Simulation summary

HSE06 hybrid DFT predicts that N on O's site with added H near the interface of amorphous Al2O3 on amorphous InGaZnO4 (0.2 Å into the amorphous InGaZnO4 from interface 1) (remark: one site in one model; a metastable level; the passivant doesn't stay bonded at the defect; this method missed its lab check) has a transition level above valence band of amorphous InGaZnO4 (+1/0) of 1.14 eV.
r2SCAN meta-GGA predicts that substitutional W on an Ga site with added H near the amorphous SiO2/amorphous InGaZnO4 interface (at a depth of 0.3 Å in amorphous InGaZnO4 from interface 1) (remark: one site in one model; the glass itself may hold the carrier; the passivant doesn't stay bonded at the defect; an unsure charge correction; its depth differs with its charge; not checked against measurements) has a transition level above valence band of amorphous InGaZnO4 (+4/+3) of 0.97 eV.